| crystal | space group | functional | result |
|---|---|---|---|
| orthorhombic Y2PaMoO8 | Cmmm | HSE | calculated electronic band gap 2.3 eV |
| orthorhombic Th3AuC | Cmcm | r²SCAN | width of the hyperbolic frequency range 0.00 eV; mean imaginary part of the interband dielectric function from 800 to 2500 nm 49 |